Computed values

formula; symmetry; case; method; γ_surf [J/m^2]
RbTaTeO₆; #74; (110) facet; r²SCAN; 1.23
BiGeSe₂I; #160; (01-18) facet; r²SCAN+D4; 0.28